Computed values

According to DFT (PBEsol), AgCu2In4 (R-3m) (remark: without LO-TO splitting) has a highest zone-center phonon frequency of 196 cm⁻¹. According to N12, Al3CoNb2 (R-3m) (remark: without LO-TO splitting) has a highest zone-center phonon frequency of 569 cm⁻¹.